formula; case; method; remark; result
an O vacancy near the interface of amorphous HfO2 on amorphous SiO2 (model 2); 0.3 Å into the amorphous HfO2 from interface 1; TASK; "one site in one model; a lower structure may be missing; the same calculation in HSE06 missed its lab check"; defect level (+2/0) above EV of a-HfO₂ 3.33 eV
Ge on In's site near the interface of amorphous HfO2 on amorphous In3GaZn2O8; 0.7 Å into the amorphous In3GaZn2O8 from interface 2, at a site bonded to 6 O; DFT-HSE06; "one site in one model; one charge is only metastable; this method missed its lab check"; "defect level (+1/-1) above EV of a-HfO₂ 3.27 eV; EC − Et (+1/-1, a-HfO₂) 2.29 eV"
Al on Hf's site near the interface of amorphous HfO2 on amorphous Al2O3; 2.2 Å into the amorphous HfO2 from interface 2, at a site bonded to 6 O; HISS; "one site in one model; involves a charge at which the stack's own anions bond to each other; not converged with the cell's size; the same calculation in HSE06 missed its lab check"; defect level (+1/-1) above EV of a-HfO₂ 2.03 eV